First-principles data

| compound | space group | case | method | remark | result | measured |
|---|---|---|---|---|---|---|
| Cd₇S₃Te₄ | Imm2, orthorhombic | - | DFT-PBEsol | - | shear modulus (Hill average) 15.34 GPa; Young's modulus (Hill average) 41.52 GPa; Poisson's ratio (Hill average) 0.353; longitudinal speed of sound in a polycrystal 3.486 km/s; transverse speed of sound in a polycrystal 1.661 km/s | - |
| intermetallic ZrIrLiAl | F4̄3m, cubic | - | mBEEF | - | computed band gap 0.0 eV | - |
| ReFeB2 | Amm2 | - | SCAN | - | density of states within about 0.2 eV of the Fermi level 0.440 states/eV per atom; mean Fermi velocity 4.116 10⁵ m/s; spin polarisation near the Fermi level -24.36 %; largest spin moment on one atom 2.161 μB | - |
| K₂FeGeTe₄ | I4̄2m, tetragonal | - | DFT (r2SCAN) | without LO-TO splitting | top optical phonon 254 cm-1 | - |
| intermetallic Cu₂Al₃ | P3̄m1, trigonal | -1% uniaxial strain along [11-20] | DFT (r2SCAN) | - | mean transverse strain 0.287 % | - |
| magnesium molybdenum bromide (MgMoBr₆) | R3̄, rhombohedral | - | hybrid DFT (HSE06) | - | energy of formation -1.0 eV/atom | - |
| Ca2CuO3 | Immm | +2% biaxial strain in the (100) plane, other dimensions held | DFT (r2SCAN) | - | mean distance to the nearest neighbour 2.088 Å; shortest distance from Ca to its first shell of neighbours 2.378 Å; longest distance from Ca to its first shell of neighbours 2.525 Å | - |
| Ga4AlP4As | I-4m2 | - | SCAN+rVV10 | - | volume 21 Å³/atom | - |
| Hf₂SnGeO₈ | Cmmm, orthorhombic | - | DFT (r2SCAN) | - | computed band gap 2.6 eV | - |
| intermetallic RhCu | I4₁/amd, tetragonal | - | DFT (r2SCAN) | - | resistivity times mean free path, ρλ (in the basal plane) 9.366 10⁻¹⁶ Ω m²; resistivity times mean free path, ρλ (along c) 12.07 10⁻¹⁶ Ω m² | - |
| Cd₃MgS₃Te | P3m1, trigonal | - | PET-OMAD-S (machine-learned potential) | - | lowest optical phonon at the zone centre (negative if imaginary) 26.82 cm⁻¹ | - |
| intermetallic TaVGa₂ | Amm2, orthorhombic | -0.8% biaxial strain in the (001) plane | DFT-PBEsol | - | lowest optical phonon at the zone centre (negative if imaginary) 62.97 cm⁻¹ | - |
| magnesium lanthanum sulfide (Mg₂LaS₃) | P3̄m1, trigonal | - | hybrid DFT (HSE06) | without LO-TO splitting | top optical phonon 366 cm-1 | - |
| LaSeO | I4/mmm, tetragonal | on the lattice of LaSO | hybrid DFT (HSE06) | - | computed smallest direct gap 2.390 eV | - |
| intermetallic MgYScAl | F4̄3m, cubic | - | rSCAN | - | volume 23 Å³/atom | - |
| rock-salt CdSe | - | -1% biaxial strain in the (001) plane | DFT-PBEsol | without LO-TO splitting | top optical phonon 114 cm-1 | unstrained CdSe (phase not stated): zone-centre TO phonon 171 cm⁻¹ (77 K, A1, Raman scattering) |